DFT results

Within DFT (r2SCAN), Pt2CuZn in I4/mmm, #139 is found to have an enthalpy of formation of -0.42 eV/atom.
Sillén-type BaBiO2Br in Cmcm was studied in DFT (r2SCAN), where its enthalpy of formation equals -2.15 eV/atom.
Within DFT (r2SCAN), LuGaO3 in R-3, #148 is found to have an enthalpy of formation of -2.88 eV/atom.
Within r2SCAN+U, CrVMo2O6 in R-3, #148 is found to have an enthalpy of formation of -2.18 eV/atom.
SmPb2Sn in P4/mmm was studied in DFT (LDA), where its enthalpy of formation equals -0.45 eV/atom.
LiMnSb in P4/nmm was studied in DFT (PBE), where its enthalpy of formation equals -0.29 eV/atom.
LaAcMo2N6 in Pm, #6 was studied in r2SCAN+D4, where its enthalpy of formation equals -1.15 eV/atom.
Experimentally, MnO (manganosite, Fm-3m) has a formation enthalpy of -92 kcal/mol (298 K). Within r2SCAN+U, MnO in P21/c, #14 is found to have an enthalpy of formation of -1.93 eV/atom.
Pt3Zn2S2 in R-3m was studied in DFT (r2SCAN), where its enthalpy of formation equals -0.42 eV/atom.
NaCoO2 in Pna21, #33 was studied in r2SCAN+U, where its enthalpy of formation equals -1.40 eV/atom.
Within DFT (r2SCAN), Ba2CuPdO4 in P-1 is found to have an enthalpy of formation of -1.81 eV/atom.
MnSbO4 in Cmmm was studied in r2SCAN+rVV10, where its enthalpy of formation equals -1.85 eV/atom.
LiPt2Be in P4/mmm, #123 was studied in DFT (r2SCAN), where its enthalpy of formation equals -0.71 eV/atom.
Li2Mg(CO3)2 in P-1, #2 was studied in DFT (r2SCAN), where its enthalpy of formation equals -2.10 eV/atom.
Within DFT (r2SCAN), NaHfON in R-3m, #166 is found to have an enthalpy of formation of -2.21 eV/atom.
Within DFT (r2SCAN), ScZr5Al2 in I4/mmm, #139 is found to have an enthalpy of formation of -0.29 eV/atom.
TmCoNi2Be2 in Cmmm was studied in DFT (PBE), where its enthalpy of formation equals -0.43 eV/atom.
In the lab, MnSO4 (Cmcm) shows a formation enthalpy of -254.6 kcal/mol (298 K, evaluated from literature data). Within DFT (r2SCAN), MnSO4 in Imma, #74 is found to have an enthalpy of formation of -1.70 eV/atom.
Within r2SCAN+rVV10, CsCrAs in P4/nmm is found to have an enthalpy of formation of -0.43 eV/atom.
TlMn3Te4 in P63/mmc, #194 was studied in DFT (r2SCAN), where its enthalpy of formation equals -0.49 eV/atom.
Within HSEsol, LiAgIn2Te4 in I-42m, #121 is found to have an enthalpy of formation of -0.55 eV/atom.
Within DFT (r2SCAN), (H3O)H2SO4(HSO4)·H2O in P1 is found to have an enthalpy of formation of -1.16 eV/atom.
SrCd2I6 in P-3m1, #164 was studied in HSE06+D3, where its enthalpy of formation equals -1.06 eV/atom.
CsGa(CN2)2 in I4/mcm, #140 was studied in r2SCAN+rVV10, where its enthalpy of formation equals -0.33 eV/atom.